First-principles data

Q: What does r2SCAN on HSE06 geometries give for Ga substituting for Si in alpha-quartz SiO2 (P3_221) (charge 0, spin 1/2, about C1 symmetry, nucleus: O with 1 Si at 1.69 Å and 1 Ga at 2.00 Å, with the most spin) (remark: HSE06, which gave the structure, may spread the hole too far)?
A: The nuclear quadrupole coupling constant of ¹⁷O is -11.0 MHz and the spin density integrated over the atom's Voronoi cell is 0.725 electrons.